When Ba3LaAg4 in #123 is calculated with vdW-DF-cx, the DOS near E_F (about ±0.4 eV) is 0.858 states/eV per atom. When Sc2Se in #139 is calculated with HSE, the DOS near E_F (about ±0.4 eV) is 0.588 states/eV per atom. We ran GGA-PBEsol on Mg3YSc3 in #176 and found that its DOS near E_F (about ±0.4 eV) is 1.415 states/eV per atom, its G_Hill is 14.84 GPa, its VRH Young's modulus is 40.23 GPa, its C11 is 63.64 GPa, its C12 is 45.83 GPa and its C13 is 26.02 GPa. When Pt3Pb7 in #229 is calculated with r2SCAN-L, the DOS near E_F (about ±0.4 eV) is 0.499 states/eV per atom. We ran HSE on Au substituting for Zn in Pt9CuZn2 in P4/mmm (12.5% Au) and found that its DOS near E_F (about ±0.4 eV) is 0.611 states/eV per atom. We ran r2SCAN+SOC on the point defect Au_Pt in TiPtSi in #186 (1 in every 12 substituted) and found that its DOS near E_F (about ±0.4 eV) is 0.433 states/eV per atom. We ran optB88-vdW on Sr3Ni3Ga4 in #160 (remark: doubtful: the average over energy may be far from the value at the Fermi level itself, and can even change the other way) and found that its DOS near E_F (about ±0.4 eV) is 0.515 states/eV per atom. When As substituting for Sn (site 4 of 6) in AuCuInSn3 in P3m1 (1 in 18) is calculated with r2SCAN+SOC, the DOS near E_F (about ±0.4 eV) is 0.380 states/eV per atom. When the point defect Mn_Ti in L12 TiIr3 (1 in every 8 substituted) is calculated with vdW-DF-cx, the DOS near E_F (about ±0.4 eV) is 0.726 states/eV per atom, the DOS spin polarization near E_F is 8.73 %, the M_tot per cell is 1.004 Bohr magnetons and the maximum site-projected spin moment is 1.788 Bohr magnetons. When the point defect W_Mo in HfZr2MoC4 in #160 (1 in every 4 substituted) is calculated with HSE03 (remark: doubtful: the cells may differ in a second way, such as a distortion that only some of them made, so their differences needn't come from the stated change), the DOS near E_F (about ±0.4 eV) is 0.187 states/eV per atom. We ran SOGGA on the point defect Na_Ca in Ca3AlO in #221 (1 in every 24 substituted) and found that its DOS near E_F (about ±0.4 eV) is 0.557 states/eV per atom. We ran r2SCAN+D3(BJ) on a neutral H interstitial in SrAg2Zn in R3m (32-atom cell) and found that its DOS near E_F (about ±0.4 eV) is 0.394 states/eV per atom.